Computed values

crystal	space group	system	functional	remark	result
reaction Me-amd* → CH3NC(CH3)NCH2* + H* on Al/Co-terminated CoAl(110)	-	Me-amd: N,N'-dimethylacetamidinate	optB88-vdW//rev-vdW-DF2	not checked against measurements	reaction energy for separately adsorbed reactants and products -0.35 eV
low-density non-crystalline InGaZnO4 (mass density 4.75 g/cm³)	-	O atom (bonded to 1 In, 1 Ga and 1 Zn; 2.97 Å from the defect) at an O vacancy (charge +2; the missing O was bonded to 2 In and 1 Ga; nearest metals Ga at 1.7 Å, In at 2.5 Å, In at 2.7 Å, Zn at 3.1 Å and In at 3.4 Å)	LAK on r2SCAN geometries	such values missed their lab check; a learned potential made the glass	nuclear quadrupole coupling constant C_Q of ¹⁷O 4.21 MHz
diamond cubic Si	Fd-3m	Sb on Si's site next to interstitial C, charge +1, Cs symmetry, atom: the defect's C, with 3 Si as neighbours	r2SCAN	-	highest single-atom vibrational wavenumber with all other atoms frozen 895 cm⁻¹; middle principal Einstein frequency of the atom with the rest of the lattice held fixed 835 cm⁻¹; single-atom vibrational frequency in the softest direction with all other atoms frozen 185 cm⁻¹
freestanding (001)-oriented Hf0.5Zr0.5O2 thin film 6 cation layers thick, cut from the ferroelectric orthorhombic Pca2_1 phase	-	1 O removed per 26 Å² on each side and 2 F added for each one removed, polar axis along [001], Hf and Zr on alternating planes, faces identified by the as-cut polarization	LDA on r2SCAN+rVV10 geometries	not checked against measurements; the film left that phase as it relaxed, and what it became depends on the search; rough, as the bare film leaves this phase	total-energy change per oxygen atom of the bare film replaced by 2 F, with uptake of HF and release of H2O (exothermic if negative) -2.994 eV
Hf(NEtMe)4 adsorbed on bare cubic TaN(100), distorted	-	0.65 intact molecules per nm²	rev-vdW-DF2	the same calculation in r2SCAN+rVV10 missed its lab check; the thin slab distorts; the surface is metastable, as it has a lower form	binding energy to the surface (negative if bound) -3.22 eV
1,3-dimethylimidazol-2-ylidene adsorbed on hydroxylated monoclinic HfO2(-111), with 2.3 terminal OH and 2.3 bridging OH per nm²	-	0.76 intact molecules per nm²	RPBE-D3//r2SCAN+rVV10	not checked against measurements	binding energy to the surface (negative if bound) -1.66 eV
Mo(110), with half a layer of O in threefold hollows (2×1)	-	Si atom (in SiH3; bonded to 3 H, and to O of the surface) of reacted SiH4 (split into SiH3 (on O) and H (on Mo)), coverage 0.89 per nm²	r2SCAN+rVV10	other products may be lower	internuclear distance of the silicon-hydrogen bond 1.48 angstrom; Si(adsorbate)-O(surface) bond distance 1.68 angstrom; vertical offset Δz from the highest non-H atom of the pre-adsorption surface 1.9 angstrom
β-Ga2O3	C2/m	Sn on Ga's site next to a vacancy of Ga, charge -2, on the Ga site with 4 O at 1.84 to 1.87 Å, atom: Sn with 6 O at 2.01 to 2.06 Å, part of the defect	r2SCAN	-	ground-state partial charge on tin from Bader analysis 2.53 e
the reaction Rh(cyclo[CCHCHCHCH])(C2H4)2* → Rh(C2H4)2* + cyclo[CCHCHCHCH]* on Rh(111)	-	-	r2SCAN+rVV10//rev-vdW-DF2	this method puts whole depositions too far uphill; the slab's lower magnetic state isn't used	reaction energy for separately adsorbed reactants and products 0.51 eV
α-quartz silicon(IV) oxide	-	complex of a boron substitutional on silicon and a boron substitutional on silicon, minimum-energy configuration at every charge state	DD-r2SCAN	the supercell may bias an open shell's anisotropy; not checked against measurements	lowest diagonal component of the elastic dipole tensor in its principal axes, for charge state -1 and a Fermi level at the valence band edge (positive if it swells the crystal) -7.9 eV; middle eigenvalue of the elastic dipole tensor, charge state -1, EF at the valence band maximum (positive for lattice expansion) -6.6 eV; P1 in the -1 charge state for EF = Ev (elastic dipole principal values ordered P1 ≥ P2 ≥ P3, positive for dilatation of the crystal) -3.5 eV
Cl at the Σ5 (001) twist grain boundary in fcc Ir	-	one impurity atom per 0.74 nm²	r2SCAN	only its sign was checked against measurements	ΔW_sep per solute atom (Rice-Wang), solute at the most stable site of either fracture surface, negative for embrittlement -4.59 eV; Δ(2γ_int), solute at its most stable site on either fracture surface -0.99 J/m^2
amorphous phase of In-Ga-Zn-O with 1:1:2 cation stoichiometry	-	O atom (bonded to 1 In, 1 Ga and 2 Zn at 1.89 to 2.49 Å), sample 2, generated by quenching, no defect introduced	HSE06 on r2SCAN geometries	such values missed their lab check; a learned potential made the glass	nuclear quadrupole coupling constant C_Q of ¹⁷O 4.32 MHz
SiClCH2CHCH2(ads) → CH2CHCH2(ads) + SiCl(ads) on δ-Ni2Si(100) with Ni termination, axes b < a < c	-	-	harmonic transition-state theory on rev-vdW-DF2	this method missed its lab check on barriers; the surface itself rearranges	log10 of the forward rate constant in s⁻¹ at 200 °C 6.0; log10 of the forward rate constant in s⁻¹ at 300 °C 7.3; log10 of the forward rate constant in s⁻¹ at 400 °C 8.2; log10 kb (s⁻¹ per site, unit coverages) at 300 °C 7.1
gaseous SnMe2Et⁺	-	singlet, cation of: ethyldimethyltin	ωB97X-D3(BJ)	-	distance from the Sn centre to the nearest ligand C atom 2.100 angstrom; max. central atom-ligand distance d(Sn-C) 2.110 angstrom; minimum bond angle θ(C–Sn–C) 119 °; widest angle at tin between two Sn–C bonds 121 °
ZrO2 in the tetragonal P42/nmc phase with 12.5% titanium substitution on the cation sublattice	-	epitaxial constraint: polar phase (111), biaxial strain 0%, orientation of lowest energy for this phase, 1 SQS, Zr28Ti4O64	r2SCAN+rVV10	this method missed its lab check; the tetragonal cell is distorted, and is tetragonal only on average	mean strain-clamped static permittivity, electronic plus ionic 48.9; strain-clamped static relative permittivity normal to the film, c axis at about 55° to the normal 49.1; lowest eigenvalue of the clamped static dielectric tensor 19.2; middle principal static relative permittivity at fixed strain 61.1; largest principal static εr at constant strain 66.4
gas-phase reaction SiCl3N(C(CH3)(NCH(CH3)2))(CH(CH3)2) → SiCl3NHCH(CH3)2 + CH3CH(CH3)NCCH2	-	-	RPBE//PBE0-D3(BJ)	not checked against measurements	ΔH_298K of reaction 57.7 kJ mol⁻¹